Calculated properties

| formula | symmetry | system | method | computed energy band gap [eV] | experiment |
|---|---|---|---|---|---|
| zinc telluride (ZnTe) | #186 | uniaxially strained by -1% along [0001] | LDA | 1.3 | unstrained ZnTe (cubic, F-43m): band gap 2.26 eV (300 K) |
| NaCl-type tin antimonide | - | - | PBE | 0.0 | SnSb (phase not stated): band gap 0 eV (a metal, no gap) |